Crystal  System  Theory  Remark  Electrostatic potential step (vacuum above minus below) [mV]
bilayer of ZrSSe (Se-Zr-S from the bottom) on PtSe2 in AbC CaB stacking  anion positions in capital letters, lowest plane first, strained to remove the lattice mismatch  HSE06-D3(BJ) on r2SCAN+rVV10 geometries  not checked against measurements  -33.7